Simulation summary

compound  symmetry  case  method  calculated electronic band gap of the surface [eV]
GaP2O6F  C2/c  (110) surface, ending in O over PO  DFT-r2SCAN  4.16
Au3SnP7 (100) surface  P2_1/m, #11  top layer Au2Sn, then 2 P  DFT-r2SCAN  0.00
Ge4TeSe3 (11-20) surface  R3m, #160  top layer half a plane of Ge2Se2, then Ge2TeSe  r2SCAN+rVV10  0.22
tungstia (102) surface  P2_1/c, #14  top layer O, then O and W  DFT-r2SCAN  2.22
Zr2Ni2InSb  I-42d  (101) surface, ending in half a plane of Ni over ZrSb  DFT-r2SCAN  0.29
Ag3AuS2 (10-11) surface  R32, #155  top layer Ag, then S  DFT-r2SCAN  1.40
BaFe4O7 (10-11) surface  P6_3/m, #176  top layer half a plane of O, then Ba (out of BaO2), 2 O (out of BaO2), Fe, Fe, O, half a plane of O and Fe  r2SCAN+U  1.37
Ni2Si(P2O7)2 (001) surface  C2/c, #15  top layer O, then O and P  r2SCAN+U  2.82
La2Ti4O11 (100) surface  C2/c, #15  top layer O, then La  DFT-r2SCAN  3.39
SrVHTeO6 (100) surface  P2_1/c, #14  top layer SrHO, then O  DFT-r2SCAN  3.31
Na2BeGeO4 (001) surface  P2_1/c, #14  top layer O, then Be  DFT-r2SCAN  4.42
NaAu(CN3S2)2·3H2O  P-1  (010) surface, ending in N over N and NH  r2SCAN+rVV10  2.10
Cs3AlP2 (001) surface  P2_1/c, #14  top layer Cs, then Cs, P, Cs, P, Cs, Cs and Al  r2SCAN+rVV10  1.05
trilithium arsenide (10-11) surface  P6_3/mmc, #194  top layer Li, then 2 Li  DFT-r2SCAN  1.05
LaAu2(SO4)4 (100) surface  C2/m, #12  top layer 2 O, then 2 O  DFT-r2SCAN  0.40
ZnInVF6 (10-1) surface  C2, #5  top layer F, then ZnInVF4  r2SCAN+U  1.45